First-principles data

DFT-HSE06 gives a Li_Ga-H_i pair in gallium nitride (GaN) (lowest-energy configuration for each charge state) (remark: not checked against measurements) a lowest eigenvalue of the elastic dipole tensor in charge state +1, with the Fermi level at the VBM (positive for lattice expansion) of 7.1 eV, a second-largest principal value of the elastic dipole tensor Pij at q = +1 with the Fermi level at the valence band edge (positive sign for expansion) of 8.0 eV and a maximum principal elastic dipole, charge +1, EF − E_VBM = 0 (positive for expansion) of 8.6 eV. r2SCAN+rVV10//rev-vdW-DF2 predicts that SiH2N(CH3)2 adsorbed on Mo/Si-terminated tetragonal MoSi2(110) (remark: the same calculation in rev-vdW-DF2 missed its lab check) has a formation energy w.r.t. CH4(g) + NH3(g) + SiH4(g) + H2(g) of 0.22 eV. collision-limit rate theory on ωB97M-V//ωB97X-D3(BJ) predicts that the gas-phase ligand exchange NbH3Cl2 + BH3 → NbH4Cl + BH2Cl (remark: not checked against measurements; no saddle was found, and the real rate may be far lower; the pair may be trapped as a complex) has a log10 k∞ at 100 °C (upper limit, k∞ in cm³ molecule⁻¹ s⁻¹) of -23.4, a log10 k∞ at 200 °C (upper limit, k∞ in cm³ molecule⁻¹ s⁻¹) of -20.1, a log10 k∞ at 300 °C (upper limit, k∞ in cm³ molecule⁻¹ s⁻¹) of -18.0 and a log10 k∞ at 400 °C (upper limit, k∞ in cm³ molecule⁻¹ s⁻¹) of -16.5. TASK on r2SCAN+rVV10 geometries predicts that the TiN/o-Hf0.5Zr0.5O2/TiN stack in short circuit ((001)-oriented Pca2_1 film, Ti-terminated (111) electrodes) (thickness 8 cation planes, ordered alloy, rock-salt TiN strained to the film's in-plane lattice, abrupt single-domain, P relative to the cubic fluorite reference, Pt in place of the metal of the top interface's first electrode plane, P oriented away from the top interface) (remark: the same calculation in HSE06 missed its lab check; an electrode reconstructed; the film became distorted at an interface) has an n-type Schottky barrier with polarisation pointing away from the interface of 3.02 eV, an n-type Schottky barrier with polarisation pointing towards the interface of 0.76 eV, a hole Schottky barrier height with polarization pointing away from the interface of 2.29 eV and a Schottky barrier for holes ΦBp (P toward the contact) of 4.55 eV.